- MoP (molybdenum phosphide) (space group P-6m2), isolated 0.8 nm thick (0001) slab, 5 atomic layers, both faces Mo-terminated, with 5.5 O atoms/nm² adsorbed in an ordered layer on the top face, 300 K, current along [1-100]: r2SCAN (remark: not checked against measurements; for the clean film: magnetic here, unlike the bulk, perhaps spuriously; for the clean film: functionals differ widely on its moments) fraction of the adsorbate-free film's ballistic conductance along the same lattice direction 0.882
- Ir (iridium) (space group Fm-3m), isolated 1.09 nm thick (110) slab, 8 atomic layers, with 9.5 N atoms/nm² adsorbed in an ordered layer on the top face, 300 K, current along [001]: r2SCAN (remark: not checked against measurements; the adsorbed layer is unstable against desorbing as molecules; for the clean film: a lower magnetic state may have been missed; for the clean film: magnetic here, unlike the bulk, perhaps spuriously; for the clean film: functionals differ widely on its moments) fraction of the adsorbate-free film's ballistic conductance along the same lattice direction 0.807
- MoSi2 (molybdenum disilicide) (space group I4/mmm), isolated 0.78 nm thick (001) slab, 6 atomic layers, both faces Si-terminated and cut 1.29 Å above the next Mo layer, with 9.7 Cl atoms/nm² adsorbed in an ordered layer on the top face, 300 K, current along [110]: RPBE on rescaled r²SCAN geometries (remark: not checked against measurements; the adsorbed atoms are so close that they probably repel and overlap; for the clean film: very sensitive to the Fermi level) fraction of the adsorbate-free film's ballistic conductance along the same lattice direction 1.72
- Rh (rhodium) (space group Fm-3m), isolated 1.76 nm thick (111) slab, 8 atomic layers, with 8 N atoms/nm² adsorbed in an ordered layer on the top face, 300 K, current along [10-1]: RPBE on rescaled r²SCAN geometries (remark: not checked against measurements; functionals differ widely on its moments; for the clean film: the relaxation wasn't fully converged) fraction of the adsorbate-free film's ballistic conductance along the same lattice direction 0.871
- NiAl (nickel monoaluminide) (space group Pm-3m), isolated 0.72 nm thick (100) slab, 5 atomic layers, both faces Al-terminated, with 6.1 N atoms/nm² adsorbed in an ordered layer on the top face, 300 K, current along [010]: PBEsol on rescaled r²SCAN geometries (remark: not checked against measurements; for the clean film: a slightly lower magnetic state may exist) fraction of the adsorbate-free film's ballistic conductance along the same lattice direction 0.654
- RuAl (ruthenium aluminide) (space group Pm-3m), isolated 1.9 nm thick (110) slab, 9 atomic layers, with 7.9 H atoms/nm² adsorbed in an ordered layer on the top face, 300 K, current along [1-10]: RPBE on rescaled r²SCAN geometries (remark: not checked against measurements; a slightly lower magnetic state may exist; for the clean film: functionals differ widely on its moments) fraction of the adsorbate-free film's ballistic conductance along the same lattice direction 0.902
- Mo (space group Im-3m), free-standing 0.63 nm thick (100) film, 4 atomic layers, with 10.1 H atoms/nm² adsorbed in an ordered layer on the top face, 300 K, current along [001]: PBEsol on rescaled r²SCAN geometries (remark: not checked against measurements; for the clean film: functionals differ widely on its moments) fraction of the adsorbate-free film's ballistic conductance along the same lattice direction 0.813
- CoSi (space group P213), free-standing 0.66 nm thick (100) film, 12 atomic layers, both faces Co/Si-terminated and cut 0.87 Å above the next Co/Si layer, with 5.2 F atoms/nm² adsorbed in an ordered layer on the top face, 300 K, current along the less conductive in-plane <100> axis: RPBE on rescaled r²SCAN geometries (remark: not checked against measurements; functionals differ widely on its moments; for the clean film: very sensitive to the Fermi level) fraction of the adsorbate-free film's ballistic conductance along the same lattice direction 0.839